Computed values

Calculations on Ti-O bond breaking by aqueous H₂O₂ in the TiF₃-OSi(OH)₃ cluster model of Ti silicate without splitting the etchant's O-O bond (3 additional explicit waters, etchant concentration 1 mol/L, via initial coordination of the entering group to the metal) with ωB97M-V/SMD//B3LYP-D4 (remark: this method missed its lab check; includes the metal's uptake of water; the metal may hold too few waters; forms with a further bridge, which can be much lower, were left out) yield a Gibbs energy change from the separated reactants to the fifth transition state (Ti–O bond rupture) at 25 °C of -10.8 kJ mol⁻¹ and a relative Gibbs energy of the post-reaction complex (25 °C, separated reactants as zero) of -33.6 kJ mol⁻¹.
With PBE0-D3(BJ)/SMD//B3LYP-D4, we obtain for the aqueous oxidation of the Ge-Si bond in Ge(OH)₃-SiH₃, a cluster model of SiGe, by peracetic acid with HF (multi-step oxidation pathway, 3 extra explicit waters, 1 mol L⁻¹ pre-associated etchant) (remark: this method missed its lab check; no saddle was found, so a constrained structure stands in for it) a Gibbs energy of the fifth transition state relative to the separated reactants (Si-O forms, 25 °C) of 1.5 kJ/mol and a Gibbs energy of the seventh transition state relative to the separated reactants (Si-F breaks and H transfer, 25 °C) of 35.7 kJ/mol.
With LC-ωPBE-D3(BJ)/SMD//B3LYP-D4, we obtain for the aqueous cleavage of the Ge-O bond of GeF3-OSiH3 (a cluster model of SiGe's oxide) by acid hydrolysis with H3O⁺ (3 further explicit waters, etchant at 1 mol/L, associative path) (remark: this method missed its lab check) a Gibbs energy change from the separated reactants to the fifth transition state (Ge–O bond rupture) at 25 °C of 48.9 kJ mol⁻¹ and a relative Gibbs energy of the post-reaction complex (25 °C, separated reactants as zero) of 2.6 kJ mol⁻¹.